Task: estimate the DFT-HSE06 result for the point defect V_Ag[0] (13-fold site) in Ag2Sn intermetallic [P-62m] (27-atom cell, Sn-rich) (remark: doubtful: it includes the strain energy of another functional's geometry).
Answer: formation energy 0.27 eV

Task: estimate the DFT (LDA) result for a (100) slab of ZrTiCu intermetallic [P4/nmm] (4.6 Å film).
Answer: density of states within about 0.2 eV of the Fermi level 1.458 states/eV per atom

Q: What does DFT-r2SCAN give for Sc4TlIn3Se8 [R-3m]?
A: The hole mass (harmonic mean over directions) is 0.216 m_e and the energy of mixing from ScInSe2 and ScTlSe2 in the R-3m structure is 0.496 meV/atom.

Q: What does DFT-r2SCAN give for the (010) surface of Ta2Se3 [P21/m] (6.7 Å film)?
A: The surface energy is 0.82 J/m².